DFT results

compound  space group  theory  remark  mixing energy relative to Cu2ZnSnS4 and Ag2ZnSnS4 in the Pmc21 structure [meV/atom]
CuAg3Zn2Sn2S8  No. 1  DFT (LDA)  doubtful: it includes the strain energy of another functional's geometry  3.375